Formula & Theory & Computed lowest direct band-gap energy E$_{dir}$ [eV] \\
\hline
cubic perovskite potassium lead tribromide & GW (G₀W₀@PBE) & 2.477 \\